- AlInP2 (P-4m2), interstitial Ti: DFT-r2SCAN (remark: the spin is unsure; a lower state may be missing) Ti site-projected magnetic moment inside the PAW augmentation sphere, defect charge +2 1.13 μB, Ti site-projected magnetic moment inside the PAW augmentation sphere, defect charge +1 1.82 μB, Ti site-projected magnetic moment inside the PAW augmentation sphere, defect charge 0 1.80 μB